DFT results

Within r2SCAN, Ta6Ag3Au (Amm2) is found to have a density ρ of 15.22 g/cc, a nearest-neighbor distance averaged over all atoms of 2.810 Å, a lattice parameter a of 4.760 Å, a cell parameter along the b axis of 4.759 Å, a c-axis length of 15.47 Å and a mean interatomic distance between gold and its 14 nearest neighbouring atoms of 3.025 Å. Within r2SCAN, RbMgBiBr6 (P312) (on the lattice of CsMgBiBr6) is found to have a calculated bandgap energy of 3.86 eV. Y4Te3SeS3 (C2) was studied in PBEsol, where its lowest ω_opt(Γ) (< 0 if imaginary) equals -32.59 cm⁻¹, its direction-averaged optical dielectric constant equals 9.193 and its direction-averaged n(0) equals 3.032. Within HSE06, Sc3Ru2Tl (P4/mmm) (on the lattice of Sc3Ru2Al) (remark: without LO-TO splitting) is found to have a highest phonon wavenumber at q = 0 (without LO–TO splitting) of 351 cm⁻¹. TiNb5 (Cmmm) (at 10 GPa) was studied in SevenNet-l3i5 (machine-learned potential), where its mean atomic volume equals 17.1 A^3/atom. Zr2InB2 (Cmmm) was studied in HSE06, where its calculated bandgap energy equals 0.00 eV. LaAgPb (P63mc) was studied in HSE06 (remark: without LO-TO splitting), where its highest phonon wavenumber at q = 0 (without LO–TO splitting) equals 138 cm⁻¹. Within vdW-DF2, Cs2RbTlF4 (P2/m) is found to have a calculated minimum vertical band gap of 4.256 eV. Within PET-MAD-S 1.6 (machine-learned potential), KNaZn2Bi2 (P4mm) is found to have a c44 of 9.33 GPa, a Poisson's ratio (Hill) of 0.249, a polycrystalline longitudinal sound velocity of 2.277 km/s, a transverse acoustic velocity vT in polycrystalline form of 1.317 km/s and a θD from the mean sound velocity of 141.7 K. Within PBEsol, Pb2GeSe2Te (P3m1) is found to have a lowest ω_opt(Γ) (< 0 if imaginary) of 46.21 cm⁻¹. LaIBr2 (Cmc21) (+1% uniaxial strain along [100]) was studied in r2SCAN+D3(BJ) (remark: without LO-TO splitting), where its highest phonon wavenumber at q = 0 (without LO–TO splitting) equals 164 cm⁻¹. CsNbOBrCl3 (P1) was studied in PBEsol, where its lowest ω_opt(Γ) (< 0 if imaginary) equals 39.34 cm⁻¹, its direction-averaged optical dielectric constant equals 3.502 and its direction-averaged n(0) equals 1.871.